Relaxed structures from a DFT study of the reaction O-AlMe(OiPr)* + OH → O-Al(OiPr)(CH2)* + H2O (hydrogen abstraction by a radical; following O-H* + AlMe2(OiPr) → O-AlMe(OiPr)* + CH4; the grafted Al is bonded to one O and one OH of the surface) on α-cristobalite SiO2(101) with 4.9 single silanols per nm²

They can include metastable forms, forms that only their symmetry keeps from distorting, and reference structures, such as a clean host or a free molecule. Many lattices were held, and may come from another functional. Learned potentials proposed many of the starting structures, and made any amorphous part.

A slab (1 Al, 4 C, 25 H, 65 O and 32 Si atoms), relaxed in r2SCAN+rVV10 with the first 40 atoms held:
127
Lattice="12.8567 0 0 -2.0524 12.6918 0 0 0 27.5" pbc="T T F"
H 7.08 2.814 6
H 3.353 5.987 6
H -0.375 9.16 6
H 8.755 12.333 6
H 1.73 0.184 6.474
H 10.859 3.357 6.474
H 7.132 6.53 6.474
H 3.405 9.703 6.474
O 5.86 1.102 7.332
O 2.133 4.275 7.332
O 11.262 7.448 7.332
O 7.535 10.621 7.332
Si 6.589 2.542 7.355
Si 2.862 5.715 7.355
Si -0.866 8.888 7.355
Si 8.264 12.061 7.355
Si 2.254 0.294 7.843
O 9.266 0.518 7.774
Si 11.383 3.467 7.843
O 5.539 3.691 7.774
Si 7.656 6.64 7.843
O 1.812 6.864 7.774
Si 3.929 9.813 7.843
O 10.942 10.037 7.774
O 0 2.816 7.898
O 9.129 5.989 7.898
O 5.402 9.162 7.898
O 1.675 12.335 7.898
Si 5.232 0.017 8.345
O 2.383 1.84 8.29
Si 1.505 3.19 8.345
O 11.512 5.013 8.29
Si 10.634 6.363 8.345
O 7.785 8.186 8.29
Si 6.907 9.536 8.345
O 4.058 11.358 8.29
O 7.806 2.577 8.414
O 4.078 5.75 8.414
O 0.351 8.923 8.414
O 9.48 12.096 8.414
Si 9.107 1.719 8.856
O 10.408 2.676 8.868
Si 5.378 4.894 8.855
O 6.681 5.85 8.865
Si 1.65 8.064 8.851
O 2.953 9.02 8.865
Si 10.782 11.236 8.856
O -0.776 12.197 8.864
O 5.217 0.674 9.818
O 1.517 3.836 9.821
O 10.644 7.002 9.826
O 6.935 10.191 9.819
O 1.456 7.463 10.337
O 8.925 1.146 10.363
O 5.196 4.342 10.363
O 10.605 10.65 10.352
O 0.03 2.205 11.247
O 5.446 8.531 11.203
Si 6.248 9.934 11.246
Si 4.516 0.468 11.257
Si 0.83 3.617 11.259
O 9.17 5.36 11.259
Si 9.964 6.775 11.266
O 1.676 11.75 11.259
O 3.551 1.706 11.609
O -0.185 4.839 11.566
O 8.949 7.993 11.586
O 5.217 11.142 11.574
Si 9.391 1.369 11.902
Si 5.64 4.571 11.905
Si 1.914 7.723 11.87
Si 11.07 10.881 11.892
O 3.386 7.114 12.145
O 10.856 0.778 12.197
O 7.105 3.955 12.186
O 2.044 9.295 12.178
O -0.326 10.275 12.187
O -1.684 12.456 12.224
O 5.728 0.483 12.347
O 9.464 2.932 12.282
O 5.772 6.142 12.278
Si 12.418 1.148 12.393
O 1.972 3.652 12.398
Si 8.655 4.325 12.405
O 11.117 6.804 12.401
Si 4.927 7.512 12.364
O 7.388 9.967 12.392
Si 1.229 10.679 12.414
Si -0.406 5.945 12.733
Si 8.724 9.112 12.739
Si 4.981 12.307 12.655
O 8.327 0.552 12.836
Si 3.3 2.805 12.79
O 4.568 3.819 12.846
O 0.858 6.951 12.826
O 9.986 10.117 12.828
O 5.162 8.262 13.802
O 1.596 11.282 13.836
O -0.159 1.805 13.855
O 8.91 5.001 13.866
O -0.751 5.209 14.145
O 4.558 11.521 14.088
H 0.763 1.771 14.162
O 2.961 2.125 14.204
H 9.827 4.967 14.18
H 6.06 8.181 14.16
O 8.366 8.39 14.155
H 4.934 10.629 14.204
H -0.309 4.373 14.335
H 8.763 7.529 14.332
H 3.647 1.544 14.665
H 7.082 1.878 14.872
Al 2.81 11.637 15.015
H 5.802 3.087 15.066
O 4.755 0.644 15.363
C 6.427 2.365 15.599
H 3.375 9.358 16.025
C 5.557 1.349 16.321
H 7.056 2.911 16.308
C 3.123 10.346 16.428
H 6.207 0.623 16.835
H 3.985 2.719 16.855
H 2.227 10.208 17.044
H 3.933 10.631 17.108
C 4.646 2 17.346
H 4.029 1.248 17.844
H 5.229 2.529 18.104

A slab (1 Al, 4 C, 26 H, 66 O and 32 Si atoms, net moment 1 μB), relaxed in r2SCAN+rVV10 with the first 40 atoms held:
129
Lattice="12.8567 0 0 -2.0524 12.6918 0 0 0 27.5" pbc="T T F"
H 7.08 2.814 6
H 3.353 5.987 6
H -0.375 9.16 6
H 8.755 12.333 6
H 1.73 0.184 6.474
H 10.859 3.357 6.474
H 7.132 6.53 6.474
H 3.405 9.703 6.474
O 5.86 1.102 7.332
O 2.133 4.275 7.332
O 11.262 7.448 7.332
O 7.535 10.621 7.332
Si 6.589 2.542 7.355
Si 2.862 5.715 7.355
Si -0.866 8.888 7.355
Si 8.264 12.061 7.355
Si 2.254 0.294 7.843
O 9.266 0.518 7.774
Si 11.383 3.467 7.843
O 5.539 3.691 7.774
Si 7.656 6.64 7.843
O 1.812 6.864 7.774
Si 3.929 9.813 7.843
O 10.942 10.037 7.774
O 0 2.816 7.898
O 9.129 5.989 7.898
O 5.402 9.162 7.898
O 1.675 12.335 7.898
Si 5.232 0.017 8.345
O 2.383 1.84 8.29
Si 1.505 3.19 8.345
O 11.512 5.013 8.29
Si 10.634 6.363 8.345
O 7.785 8.186 8.29
Si 6.907 9.536 8.345
O 4.058 11.358 8.29
O 7.806 2.577 8.414
O 4.078 5.75 8.414
O 0.351 8.923 8.414
O 9.48 12.096 8.414
Si 1.644 8.064 8.844
Si 9.108 1.72 8.857
O 10.408 2.678 8.866
Si 5.377 4.891 8.853
O 6.677 5.853 8.867
O 2.957 9.01 8.87
Si 10.787 11.239 8.854
O -0.775 12.201 8.864
O 5.245 0.695 9.807
O 1.543 3.852 9.81
O 10.648 7.01 9.826
O 6.889 10.137 9.846
O 5.199 4.307 10.349
O 1.381 7.461 10.316
O 8.949 1.148 10.367
O 10.643 10.658 10.356
O 0.097 2.175 11.209
Si 0.878 3.593 11.25
O 1.846 11.667 11.222
Si 4.592 0.434 11.259
O 9.197 5.364 11.256
Si 10.008 6.766 11.282
Si 6.323 9.958 11.342
O 5.541 8.55 11.489
O 3.553 1.606 11.637
O -0.157 4.79 11.578
O 9.006 7.978 11.66
O 5.305 11.164 11.689
Si 1.927 7.652 11.822
Si 9.458 1.381 11.892
Si 5.672 4.493 11.886
O 3.394 6.971 11.928
Si -1.671 10.889 11.872
O 7.153 3.897 12.126
O -0.204 10.28 12.12
O 10.923 0.767 12.157
O 2.127 9.202 12.196
O -1.591 12.46 12.226
O 5.804 0.512 12.339
O 9.557 2.95 12.256
O 5.783 6.06 12.284
Si 12.482 1.137 12.369
O 2.032 3.624 12.375
Si 8.69 4.307 12.382
O 11.178 6.772 12.398
Si 4.88 7.387 12.386
O 7.559 10.051 12.378
Si 1.36 10.625 12.388
Si -0.364 5.894 12.745
Si 5.053 12.362 12.741
Si 3.327 2.737 12.793
O 4.624 3.719 12.835
O 0.918 6.883 12.832
Si 8.854 9.154 12.762
O 10.145 10.112 12.839
O 8.407 0.611 12.867
O -0.112 1.823 13.823
O 1.73 11.247 13.798
O 8.888 4.978 13.855
O 4.854 7.941 13.934
H 0.807 1.784 14.143
O 2.952 2.104 14.218
H 9.793 4.957 14.198
O -0.7 5.16 14.159
O 8.542 8.553 14.243
O 4.662 11.708 14.214
H -0.34 4.273 14.291
H 8.658 7.608 14.392
H 4.232 7.516 14.534
H 5.349 11.024 14.636
H 3.623 1.511 14.701
H 6.917 2.006 14.844
H 5.712 9.157 14.819
H 7.073 9.839 15.014
Al 2.917 11.651 14.995
H 5.62 3.158 15.194
O 6.131 9.958 15.205
O 4.693 0.635 15.401
C 6.297 2.425 15.642
C 5.505 1.339 16.35
H 6.954 2.946 16.344
C 3.14 10.364 16.417
H 6.21 0.624 16.804
H 2.307 9.795 16.835
H 4.07 10.137 16.939
H 3.89 2.598 17.01
C 4.612 1.899 17.442
H 4.062 1.096 17.937
H 5.203 2.431 18.193

A slab (1 Al, 4 C, 24 H, 65 O and 32 Si atoms, net moment 1 μB), relaxed in r2SCAN+rVV10 with the first 40 atoms held:
126
Lattice="12.8567 0 0 -2.0524 12.6918 0 0 0 27.5" pbc="T T F"
H 7.08 2.814 6
H 3.353 5.987 6
H -0.375 9.16 6
H 8.755 12.333 6
H 1.73 0.184 6.474
H 10.859 3.357 6.474
H 7.132 6.53 6.474
H 3.405 9.703 6.474
O 5.86 1.102 7.332
O 2.133 4.275 7.332
O 11.262 7.448 7.332
O 7.535 10.621 7.332
Si 6.589 2.542 7.355
Si 2.862 5.715 7.355
Si -0.866 8.888 7.355
Si 8.264 12.061 7.355
Si 2.254 0.294 7.843
O 9.266 0.518 7.774
Si 11.383 3.467 7.843
O 5.539 3.691 7.774
Si 7.656 6.64 7.843
O 1.812 6.864 7.774
Si 3.929 9.813 7.843
O 10.942 10.037 7.774
O 0 2.816 7.898
O 9.129 5.989 7.898
O 5.402 9.162 7.898
O 1.675 12.335 7.898
Si 5.232 0.017 8.345
O 2.383 1.84 8.29
Si 1.505 3.19 8.345
O 11.512 5.013 8.29
Si 10.634 6.363 8.345
O 7.785 8.186 8.29
Si 6.907 9.536 8.345
O 4.058 11.358 8.29
O 7.806 2.577 8.414
O 4.078 5.75 8.414
O 0.351 8.923 8.414
O 9.48 12.096 8.414
Si 9.107 1.719 8.856
O 10.407 2.675 8.867
Si 5.378 4.894 8.855
O 6.681 5.85 8.864
Si 1.65 8.063 8.851
O 2.953 9.021 8.865
Si 10.782 11.237 8.856
O -0.776 12.197 8.864
O 5.22 0.68 9.816
O 1.516 3.836 9.821
O 10.643 7.001 9.826
O 6.933 10.189 9.819
O 1.458 7.459 10.336
O 8.926 1.145 10.364
O 5.195 4.342 10.363
O 10.599 10.651 10.351
O 0.029 2.205 11.249
O 5.447 8.529 11.209
Si 6.249 9.933 11.248
O 1.675 11.749 11.236
Si 4.513 0.468 11.251
Si 0.828 3.617 11.259
O 9.171 5.359 11.259
Si 9.963 6.774 11.266
O 3.546 1.703 11.607
O -0.185 4.841 11.566
O 8.947 7.991 11.586
O 5.217 11.14 11.576
Si 9.389 1.368 11.904
Si 5.638 4.569 11.906
Si 1.914 7.723 11.869
Si 11.068 10.881 11.889
O 10.854 0.778 12.2
O 7.104 3.954 12.185
O 3.386 7.115 12.15
O 2.044 9.296 12.168
O -0.327 10.273 12.173
O -1.686 12.455 12.226
O 5.723 0.48 12.344
O 9.462 2.931 12.284
O 5.77 6.139 12.28
Si 12.417 1.148 12.395
O 1.972 3.653 12.397
Si 8.654 4.325 12.405
O 11.116 6.804 12.401
Si 4.927 7.51 12.37
O 7.39 9.968 12.393
Si 1.228 10.68 12.394
Si -0.407 5.947 12.732
Si 8.724 9.111 12.739
Si 4.976 12.306 12.653
O 8.322 0.551 12.836
Si 3.298 2.803 12.789
O 4.568 3.814 12.846
O 0.856 6.954 12.825
O 9.988 10.112 12.828
O 5.166 8.256 13.81
O 1.595 11.298 13.81
O -0.159 1.805 13.857
O 8.909 5.002 13.866
O -0.751 5.21 14.144
O 4.545 11.524 14.088
H 0.763 1.771 14.164
O 2.956 2.123 14.203
H 9.825 4.97 14.18
H 6.066 8.177 14.161
O 8.364 8.388 14.155
H 4.947 10.648 14.231
H -0.311 4.373 14.333
H 8.763 7.528 14.333
H 3.639 1.542 14.666
H 7.045 1.902 14.841
Al 2.796 11.638 15
H 5.763 3.098 15.088
O 4.741 0.638 15.367
C 6.405 2.37 15.593
C 5.557 1.338 16.317
H 7.047 2.908 16.296
H 3.55 9.382 16.285
C 3.065 10.352 16.406
H 6.221 0.61 16.811
H 3.991 2.699 16.894
C 4.661 1.972 17.365
H 2.682 10.466 17.42
H 4.052 1.212 17.861
H 5.254 2.49 18.123

A slab (1 Al, 4 C, 24 H, 65 O and 32 Si atoms, net moment 1 μB), relaxed in r2SCAN+rVV10 with the first 40 atoms held:
126
Lattice="12.8567 0 0 -2.0524 12.6918 0 0 0 27.5" pbc="T T F"
H 7.08 2.814 6
H 3.353 5.987 6
H -0.375 9.16 6
H 8.755 12.333 6
H 1.73 0.184 6.474
H 10.859 3.357 6.474
H 7.132 6.53 6.474
H 3.405 9.703 6.474
O 5.86 1.102 7.332
O 2.133 4.275 7.332
O 11.262 7.448 7.332
O 7.535 10.621 7.332
Si 6.589 2.542 7.355
Si 2.862 5.715 7.355
Si -0.866 8.888 7.355
Si 8.264 12.061 7.355
Si 2.254 0.294 7.843
O 9.266 0.518 7.774
Si 11.383 3.467 7.843
O 5.539 3.691 7.774
Si 7.656 6.64 7.843
O 1.812 6.864 7.774
Si 3.929 9.813 7.843
O 10.942 10.037 7.774
O 0 2.816 7.898
O 9.129 5.989 7.898
O 5.402 9.162 7.898
O 1.675 12.335 7.898
Si 5.232 0.017 8.345
O 2.383 1.84 8.29
Si 1.505 3.19 8.345
O 11.512 5.013 8.29
Si 10.634 6.363 8.345
O 7.785 8.186 8.29
Si 6.907 9.536 8.345
O 4.058 11.358 8.29
O 7.806 2.577 8.414
O 4.078 5.75 8.414
O 0.351 8.923 8.414
O 9.48 12.096 8.414
Si 9.107 1.719 8.856
O 10.407 2.676 8.868
Si 5.378 4.894 8.856
O 6.681 5.849 8.865
Si 1.65 8.064 8.852
O 2.954 9.02 8.865
Si 10.782 11.237 8.856
O -0.776 12.197 8.864
O 5.224 0.68 9.815
O 1.517 3.838 9.819
O 10.645 7.001 9.826
O 6.932 10.189 9.82
O 1.456 7.464 10.338
O 8.926 1.143 10.362
O 5.192 4.343 10.365
O 10.601 10.651 10.351
Si 4.518 0.462 11.25
O 0.039 2.201 11.247
O 5.457 8.518 11.208
Si 6.251 9.927 11.249
O 1.688 11.738 11.232
Si 0.834 3.616 11.259
O 9.177 5.353 11.257
Si 9.966 6.771 11.266
O 3.545 1.692 11.603
O -0.184 4.835 11.569
O 8.949 7.985 11.588
O 5.212 11.127 11.58
Si 9.392 1.362 11.901
Si 5.638 4.561 11.908
Si 1.915 7.721 11.872
Si 11.072 10.879 11.889
O 3.387 7.112 12.145
O 10.86 0.775 12.193
O 7.107 3.951 12.179
O 2.047 9.292 12.183
O -0.321 10.273 12.169
O -1.682 12.452 12.23
O 5.729 0.481 12.343
O 9.463 2.924 12.285
O 5.765 6.129 12.292
Si 12.421 1.146 12.393
O 1.982 3.655 12.391
Si 8.658 4.319 12.402
O 11.119 6.801 12.401
Si 4.928 7.505 12.369
O 7.394 9.965 12.391
Si 1.233 10.68 12.398
Si -0.405 5.942 12.734
Si 8.728 9.108 12.739
Si 4.979 12.3 12.653
O 8.331 0.536 12.83
Si 3.298 2.791 12.786
O 0.858 6.948 12.827
O 9.993 10.108 12.828
O 4.579 3.789 12.851
O 5.161 8.258 13.807
O 1.595 11.311 13.808
O -0.159 1.807 13.854
O 8.91 4.998 13.864
O -0.751 5.205 14.146
O 4.543 11.522 14.089
H 0.764 1.774 14.16
O 2.939 2.103 14.192
H 9.826 4.966 14.178
H 6.059 8.181 14.163
O 8.368 8.388 14.157
H 4.929 10.637 14.224
H -0.32 4.361 14.329
H 8.765 7.527 14.334
H 6.325 2.49 14.526
H 3.597 1.481 14.638
Al 2.794 11.631 15.011
H 7.363 1.285 15.321
O 4.691 0.622 15.391
C 6.622 2.073 15.492
H 7.106 2.865 16.07
H 3.486 9.287 16.146
C 5.416 1.523 16.234
H 4.729 2.354 16.45
C 3.074 10.277 16.351
H 6.495 0.027 17.361
H 2.776 10.367 17.395
C 5.803 0.857 17.541
H 4.922 0.462 18.053
H 6.297 1.573 18.202

A slab (1 Al, 4 C, 24 H, 65 O and 32 Si atoms, net moment 1 μB), relaxed in r2SCAN+rVV10 with the first 40 atoms held:
126
Lattice="12.8567 0 0 -2.0524 12.6918 0 0 0 27.5" pbc="T T F"
H 7.08 2.814 6
H 3.353 5.987 6
H -0.375 9.16 6
H 8.755 12.333 6
H 1.73 0.184 6.474
H 10.859 3.357 6.474
H 7.132 6.53 6.474
H 3.405 9.703 6.474
O 5.86 1.102 7.332
O 2.133 4.275 7.332
O 11.262 7.448 7.332
O 7.535 10.621 7.332
Si 6.589 2.542 7.355
Si 2.862 5.715 7.355
Si -0.866 8.888 7.355
Si 8.264 12.061 7.355
Si 2.254 0.294 7.843
O 9.266 0.518 7.774
Si 11.383 3.467 7.843
O 5.539 3.691 7.774
Si 7.656 6.64 7.843
O 1.812 6.864 7.774
Si 3.929 9.813 7.843
O 10.942 10.037 7.774
O 0 2.816 7.898
O 9.129 5.989 7.898
O 5.402 9.162 7.898
O 1.675 12.335 7.898
Si 5.232 0.017 8.345
O 2.383 1.84 8.29
Si 1.505 3.19 8.345
O 11.512 5.013 8.29
Si 10.634 6.363 8.345
O 7.785 8.186 8.29
Si 6.907 9.536 8.345
O 4.058 11.358 8.29
O 7.806 2.577 8.414
O 4.078 5.75 8.414
O 0.351 8.923 8.414
O 9.48 12.096 8.414
Si 9.107 1.719 8.855
O 10.407 2.676 8.868
Si 5.378 4.894 8.855
O 6.681 5.85 8.864
Si 1.65 8.063 8.852
O 2.953 9.021 8.865
Si 10.782 11.237 8.856
O -0.776 12.197 8.864
O 5.217 0.679 9.816
O 1.515 3.837 9.82
O 10.643 7.002 9.826
O 6.933 10.19 9.819
O 1.46 7.459 10.336
O 8.926 1.144 10.362
O 5.197 4.336 10.361
O 10.604 10.649 10.351
O 5.447 8.531 11.211
Si 6.249 9.935 11.249
O 1.678 11.749 11.247
Si 4.514 0.47 11.254
O 0.032 2.207 11.25
Si 0.829 3.619 11.26
O 9.171 5.362 11.259
Si 9.963 6.777 11.266
O 3.545 1.703 11.612
O -0.186 4.841 11.567
O 8.949 7.994 11.586
O 5.219 11.143 11.577
Si 9.394 1.37 11.9
Si 5.643 4.565 11.903
Si 1.918 7.72 11.869
Si 11.073 10.881 11.89
O 3.39 7.111 12.148
O 10.858 0.776 12.196
O 7.108 3.949 12.183
O 2.049 9.293 12.17
O -0.323 10.273 12.18
O -1.681 12.456 12.223
O 5.726 0.485 12.344
O 9.471 2.933 12.277
O 5.776 6.136 12.27
Si 12.42 1.147 12.394
O 1.975 3.658 12.396
Si 8.658 4.323 12.403
O 11.117 6.807 12.401
Si 4.932 7.506 12.368
O 7.391 9.971 12.393
Si 1.233 10.676 12.403
Si -0.406 5.949 12.732
Si 8.726 9.114 12.739
Si 4.981 12.313 12.651
O 8.327 0.557 12.835
Si 3.299 2.806 12.791
O 4.572 3.814 12.846
O 0.859 6.952 12.825
O 9.991 10.115 12.828
O 5.175 8.242 13.811
O 1.604 11.286 13.821
O -0.159 1.8 13.858
O 8.912 4.996 13.866
O -0.754 5.215 14.146
O 4.552 11.539 14.09
H 0.764 1.77 14.163
O 2.953 2.132 14.206
H 9.83 4.966 14.177
H 6.077 8.163 14.157
O 8.366 8.394 14.156
H -0.302 4.387 14.346
H 8.776 7.541 14.342
H 4.971 10.676 14.253
H 3.635 1.549 14.671
H 7.008 1.935 14.839
Al 2.808 11.644 15.004
H 5.734 3.127 15.143
O 4.731 0.644 15.367
C 6.383 2.384 15.616
C 5.548 1.331 16.325
H 7.039 2.899 16.323
H 3.72 9.478 16.351
C 3.131 10.393 16.431
H 6.222 0.597 16.797
H 3.963 2.649 16.942
C 4.655 1.931 17.394
H 2.701 10.486 17.428
H 4.069 1.152 17.887
H 5.248 2.453 18.15

A slab (1 Al, 4 C, 24 H, 65 O and 32 Si atoms, net moment 1 μB), relaxed in r2SCAN+rVV10 with the first 40 atoms held:
126
Lattice="12.8567 0 0 -2.0524 12.6918 0 0 0 27.5" pbc="T T F"
H 7.08 2.814 6
H 3.353 5.987 6
H -0.375 9.16 6
H 8.755 12.333 6
H 1.73 0.184 6.474
H 10.859 3.357 6.474
H 7.132 6.53 6.474
H 3.405 9.703 6.474
O 5.86 1.102 7.332
O 2.133 4.275 7.332
O 11.262 7.448 7.332
O 7.535 10.621 7.332
Si 6.589 2.542 7.355
Si 2.862 5.715 7.355
Si -0.866 8.888 7.355
Si 8.264 12.061 7.355
Si 2.254 0.294 7.843
O 9.266 0.518 7.774
Si 11.383 3.467 7.843
O 5.539 3.691 7.774
Si 7.656 6.64 7.843
O 1.812 6.864 7.774
Si 3.929 9.813 7.843
O 10.942 10.037 7.774
O 0 2.816 7.898
O 9.129 5.989 7.898
O 5.402 9.162 7.898
O 1.675 12.335 7.898
Si 5.232 0.017 8.345
O 2.383 1.84 8.29
Si 1.505 3.19 8.345
O 11.512 5.013 8.29
Si 10.634 6.363 8.345
O 7.785 8.186 8.29
Si 6.907 9.536 8.345
O 4.058 11.358 8.29
O 7.806 2.577 8.414
O 4.078 5.75 8.414
O 0.351 8.923 8.414
O 9.48 12.096 8.414
Si 9.107 1.719 8.856
O 10.407 2.676 8.868
Si 5.379 4.894 8.855
O 6.681 5.85 8.865
Si 1.65 8.063 8.851
O 2.953 9.02 8.865
Si 10.782 11.237 8.856
O -0.776 12.197 8.864
O 5.218 0.678 9.817
O 1.517 3.837 9.82
O 10.643 7.001 9.826
O 6.93 10.19 9.82
O 1.455 7.46 10.336
O 8.926 1.144 10.363
O 5.197 4.338 10.361
O 10.605 10.651 10.352
O 0.03 2.206 11.248
O 5.447 8.53 11.211
O 1.68 11.748 11.249
Si 4.516 0.469 11.254
Si 0.829 3.618 11.258
O 9.169 5.362 11.261
Si 9.963 6.776 11.267
Si 6.249 9.934 11.251
O 3.546 1.702 11.61
O -0.185 4.84 11.565
O 8.951 7.995 11.587
O 5.217 11.14 11.585
Si 9.393 1.369 11.901
Si 5.641 4.567 11.903
Si 1.916 7.719 11.868
Si 11.072 10.882 11.89
O 3.387 7.108 12.141
O 10.857 0.777 12.197
O 7.106 3.95 12.185
O 2.046 9.291 12.173
O -0.323 10.275 12.181
O -1.681 12.457 12.225
O 5.727 0.485 12.345
O 9.468 2.932 12.278
O 5.774 6.137 12.273
Si 12.419 1.148 12.393
O 1.973 3.655 12.396
Si 8.656 4.323 12.404
O 11.117 6.805 12.402
Si 4.928 7.506 12.367
O 7.392 9.969 12.394
Si 1.233 10.676 12.404
Si -0.406 5.946 12.732
Si 8.727 9.114 12.74
Si 4.98 12.311 12.658
O 8.327 0.555 12.836
Si 3.299 2.805 12.789
O 4.571 3.814 12.845
O 0.858 6.951 12.826
O 9.99 10.117 12.829
O 5.157 8.244 13.809
O 1.602 11.283 13.824
O -0.159 1.805 13.856
O 8.911 4.995 13.868
O -0.751 5.208 14.144
O 4.549 11.544 14.101
H 0.762 1.772 14.163
O 2.955 2.129 14.205
H 9.828 4.963 14.18
H 6.052 8.165 14.171
O 8.371 8.394 14.158
H -0.31 4.372 14.333
H 8.778 7.539 14.342
H 4.952 10.672 14.262
H 3.64 1.553 14.669
H 7.076 1.877 14.859
Al 2.796 11.65 15.012
H 5.804 3.092 15.066
O 4.748 0.653 15.368
C 6.43 2.366 15.593
C 5.56 1.354 16.32
H 7.067 2.907 16.297
H 2.873 9.306 16.323
C 3.055 10.376 16.433
H 6.21 0.625 16.829
H 3.998 2.732 16.862
C 4.659 2.01 17.35
H 3.346 10.619 17.455
H 4.04 1.262 17.852
H 5.249 2.536 18.104

A slab (1 Al, 4 C, 24 H, 65 O and 32 Si atoms, net moment 1 μB), relaxed in r2SCAN+rVV10 with the first 40 atoms held:
126
Lattice="12.8567 0 0 -2.0524 12.6918 0 0 0 27.5" pbc="T T F"
H 7.08 2.814 6
H 3.353 5.987 6
H -0.375 9.16 6
H 8.755 12.333 6
H 1.73 0.184 6.474
H 10.859 3.357 6.474
H 7.132 6.53 6.474
H 3.405 9.703 6.474
O 5.86 1.102 7.332
O 2.133 4.275 7.332
O 11.262 7.448 7.332
O 7.535 10.621 7.332
Si 6.589 2.542 7.355
Si 2.862 5.715 7.355
Si -0.866 8.888 7.355
Si 8.264 12.061 7.355
Si 2.254 0.294 7.843
O 9.266 0.518 7.774
Si 11.383 3.467 7.843
O 5.539 3.691 7.774
Si 7.656 6.64 7.843
O 1.812 6.864 7.774
Si 3.929 9.813 7.843
O 10.942 10.037 7.774
O 0 2.816 7.898
O 9.129 5.989 7.898
O 5.402 9.162 7.898
O 1.675 12.335 7.898
Si 5.232 0.017 8.345
O 2.383 1.84 8.29
Si 1.505 3.19 8.345
O 11.512 5.013 8.29
Si 10.634 6.363 8.345
O 7.785 8.186 8.29
Si 6.907 9.536 8.345
O 4.058 11.358 8.29
O 7.806 2.577 8.414
O 4.078 5.75 8.414
O 0.351 8.923 8.414
O 9.48 12.096 8.414
Si 1.645 8.062 8.846
Si 9.107 1.72 8.857
O 10.408 2.675 8.868
Si 5.378 4.896 8.858
O 6.682 5.849 8.865
O 2.955 9.013 8.868
Si 10.784 11.238 8.855
O -0.775 12.198 8.864
O 5.231 0.675 9.818
O 1.537 3.833 9.821
O 10.649 7.001 9.826
O 6.953 10.156 9.835
O 1.393 7.451 10.317
O 8.927 1.154 10.369
O 5.186 4.366 10.374
O 10.613 10.657 10.35
O 0.063 2.17 11.221
O 1.749 11.684 11.232
Si 4.551 0.423 11.259
Si 0.857 3.583 11.258
O 9.201 5.336 11.252
Si 9.988 6.756 11.273
O 5.489 8.498 11.26
Si 6.31 9.893 11.284
O 3.56 1.63 11.639
O -0.168 4.79 11.578
O 8.972 7.963 11.616
O 5.279 11.105 11.603
Si 1.902 7.663 11.835
Si 9.41 1.365 11.905
Si 5.638 4.555 11.92
Si -1.753 10.876 11.883
O 3.372 7.007 11.998
O -0.289 10.257 12.141
O 10.88 0.77 12.173
O 7.114 3.948 12.154
O 2.069 9.224 12.18
O -1.645 12.448 12.238
O 5.768 0.442 12.343
O 9.475 2.924 12.308
Si 12.441 1.133 12.379
O 1.998 3.601 12.398
Si 8.661 4.317 12.398
O 5.74 6.111 12.373
O 11.151 6.768 12.395
Si 4.874 7.473 12.351
O 7.443 9.912 12.431
Si 1.271 10.624 12.386
Si -0.39 5.896 12.743
Si 5.026 12.28 12.664
O 8.359 0.541 12.847
Si 3.318 2.749 12.802
O 0.883 6.895 12.832
Si 8.8 9.08 12.788
O 10.031 10.123 12.827
O 4.592 3.755 12.85
O -0.155 1.819 13.834
O 4.963 8.311 13.757
O 1.635 11.232 13.807
O 8.863 5.015 13.858
O 4.606 11.499 14.102
H 0.758 1.765 14.164
O 2.98 2.092 14.229
H 9.774 5.042 14.188
O -0.726 5.156 14.154
O 8.666 8.381 14.238
H 4.986 10.607 14.209
H -0.377 4.265 14.28
H 8.504 7.432 14.261
H 4.614 7.908 14.557
H 3.663 1.507 14.681
H 6.985 2.007 14.813
Al 2.848 11.583 14.979
H 5.67 3.112 15.241
O 4.8 0.58 15.358
C 6.376 2.378 15.642
C 5.627 1.245 16.321
H 7.038 2.886 16.35
C 3.113 10.266 16.365
H 2.449 9.411 16.498
H 6.361 0.522 16.715
H 4.011 2.437 17.091
H 3.861 10.306 17.158
C 4.759 1.733 17.467
H 4.238 0.895 17.936
H 5.362 2.239 18.226
